{"compound": "dissociative electron capture by gaseous W(O)H2 to give WH2 + O⁻", "method": "CCSD(T)//ωB97X-D3(BJ)", "remark": "not checked against measurements; some of this molecule's thresholds have a large triples correction", "thermochemical onset at 0 K [eV]": 6.28}
{"compound": "adlayer of SiH on the Si-terminated (110) surface of Mo5Si3", "system": "supercell area of 1.01 nm²", "method": "RPBE//rev-vdW-DF2", "remark": "not checked against measurements", "ΔEf per adsorbate at 12.9 nm^-2 vs. SiH4(g) and H2(g), mean [eV]": 0.19}